First-principles data

According to scalar-relativistic MP2, the isolated neutral Fe–Lu diatomic system (lowest-energy state found, with respect to the isolated atoms) (remark: not checked against measurements; far from CCSD(T), as second order isn't enough) has an E_int at R = 1.2 Å of 35.11 eV and an E_int at R = 1.3 Å of 17.65 eV.

At the scalar-relativistic PBE0 level, an isolated pair of neutral Tl and Pb atoms (lowest electronic state found, relative to the separate atoms) (remark: not checked against measurements; lacks spin-orbit coupling, which matters here) shows an E_int at R = 2 Å of 5.077 eV, an E_int at R = 2.2 Å of 1.321 eV, an E_int at R = 2.4 Å of -0.635 eV and an E_int at R = 2.6 Å of -1.501 eV.